DFT results

Crystal; Symmetry; Case; Method; Remark; Result
diffusion of the interstitial F along the Σ3 (112)[1-10] symmetric tilt grain boundary in CsCl-type NiAl; -; -; RPBE; not checked against measurements; segregation energy from the same defect in bulk NiAl (negative if bound) -0.81 eV
carbon (C); Fd-3m, #227; S–vacancy pair (S(C)–V(C)), charge -1, spin 1/2, about D3d symmetry, nucleus: C with 4 C at 1.54 to 1.55 Å, 3.18 Å from the atom with the most spin, mean of 6 alike; DFT-HSE06; -; "isotropic ¹³C hyperfine coupling a 6.87 MHz; axial ¹³C hyperfine coupling b (A∥ = a + 2b) 0.50 MHz; net spin on the atom (in its Voronoi cell) 0.004 electrons; net s spin on the atom (in its PAW sphere) 0.001 electrons; net p spin on the atom (in its PAW sphere) 0.001 electrons"
O interstitial near the amorphous HfO2/amorphous InGaZnO4 interface; -; 3.2 Å into the amorphous HfO2 from interface 2, bonded to 1 Hf + 1 O at charge +2, bonded to 1 Ga + 2 In + 1 Zn at charge -2; DFT-HSE06; "one site in one model; shallow levels aren't counted; the defect moves or rebonds away from this site; its depth differs with its charge"; "stable charge with the Fermi level at the VBM of amorphous InGaZnO4 2 e; stable charge with the Fermi level at the CBM of amorphous InGaZnO4 -2 e"
reaction Ir(MeCp)(cod)* + O* → Ir(cyclo[C(CH2)CHCHCHCH])(cod)* + OH* on Ir(100); -; cod: 1,5-cyclooctadiene; harmonic transition-state theory on r2SCAN+rVV10//rev-vdW-DF2; the same calculation in rev-vdW-DF2 missed its lab check on barriers; "log10 of the forward rate constant in s⁻¹ (200 °C, per site at unit coverages) 8.8; log10 of the forward rate constant in s⁻¹ (300 °C, per site at unit coverages) 9.4; log10 of the forward rate constant in s⁻¹ (400 °C, per site at unit coverages) 9.8"
Si52N56H16 supercell representing Si-rich amorphous SiN:H with 13 at% H; -; reaction Si-N + HCl → Si-Cl + H-N of one molecule with one Si-N bond, at one 1.76 Å bond selected for its low-energy transition state, attacked Si coordinated to 3 N and 1 Si, leaving N to 3 Si at 106° and 117° to that bond; PBE0-D3(BJ) on r2SCAN+rVV10 geometries; "the same calculation in r2SCAN+rVV10 missed its lab check on reaction energies; the glass is a bond-switching model; the attacked bond doesn't fully break"; reaction energy (from the free gas and the empty glass, negative if favourable) -0.52 eV
ordered Hf0.5Zr0.5O2; Pc, #7; F–Ga defect pair (F(O)–Ga(Hf)), spin-1/2 center of approximate C1 symmetry in the -1 charge state, on the O site bonded to 2 Hf and 1 Zr (mean bond length 2.11 Å), polar o-phase, Hf and Zr ordered on alternate (001) planes; DFT-HSE06; this charge is never the stable one; "net spin on all the F atoms 0.04 electrons; net spin on all the Ga atoms 0.51 electrons; net spin on all the Hf atoms 0.03 electrons; net spin on all the O atoms 0.36 electrons; net spin on all the Zr atoms 0.07 electrons"
SiH3SiH2 on the Si-terminated (10-12) surface of NbSi2 precovered with 16.9 Nb/nm²; -; in-plane cell area 1.53 nm²; rev-vdW-DF2; "this method missed its lab check on clean surfaces; the surface itself rearranges; the layer rearranges into a lower form than its reference; an adsorbed state may be short-lived; the layer is metastable"; formation energy (against SiH4(g) and H2(g)) -2.84 eV
elementary step HfNI2* + H* → HfNI* + HI* on Hf/N-terminated HfN(100); -; -; harmonic transition-state theory on RPBE//rev-vdW-DF2; "close to its periodic image, so may depend on the cell's size; freeing the products takes more than this barrier; the path's real top is probably higher; only an estimate, as no saddle converged; a reactant or product has no intact minimum"; "log10 of the forward rate constant in s⁻¹ (200 °C, per site at unit coverages) -20.8; log10 of the forward rate constant in s⁻¹ (300 °C, per site at unit coverages) -14.9; log10 of the forward rate constant in s⁻¹ (400 °C, per site at unit coverages) -10.7"
monoclinic (P21/c) Hf0.5Zr0.5O2 with Sc on 9.38% of the cation sites and V on 9.38% of the cation sites; -; stress-free, one quasi-random Hf13Zr13Sc3V3O64 cell; r2SCAN+rVV10; -; "effective coordination number of Sc 6.1; mean bond length of Sc 2.125 Å; effective coordination number of Hf 6.4; mean bond length of Hf 2.115 Å; effective coordination number of Zr 6.6; mean bond length of Zr 2.129 Å"
ScF3(100) at its fivefold site; -; ligand transfer F* + BCl3 → Cl* + BFCl2, which hands Cl to a top Sc atom (originally bonded to 5 F), surface area of 1.62 nm² per cell; RPBE//r2SCAN+rVV10; not checked against measurements; "energy of the most strongly bound state found (relative to the separated reactants) -0.47 eV; reaction energy (from the most strongly bound state found to the separated products) 0.26 eV"
amorphous AlN; -; reaction Al-N + CH3OH → Al-OCH3 + H-N of one molecule with one Al-N bond, at one 1.9 Å bond picked for a low transition state, with the attacked Al bonded to 4 N, and the leaving N to 5 Al at angles of 85°, 96°, 104° and 133° to the bond, at the transition state; r2SCAN+rVV10; "a learned potential made the glass; other bonds change too; the attacked bond doesn't fully break"; "distance from the attacked Al to the leaving N 2.03 Å; distance from the attacked Al to the molecule's O 2.42 Å; distance from the molecule's O to the transferred H 1.14 Å; distance from the leaving N to the transferred H 1.34 Å"
β-Si3N4(0001) with 6.0 NH2/nm² and 6.0 NH/nm²; -; band of the Si-N stretch of NH2 bonded to Si (2 modes per cell) at the reacting site after the step N-H* + Mo(NtBu)2(NMe2)2 → N-Mo(NtBu)2(NMe2)* + HNMe2, in-plane cell area of 1.5 nm²; rev-vdW-DF2; "not checked against measurements; the product may have lower forms"; infrared intensity (per cell, field normal to the surface) 0.0 km/mol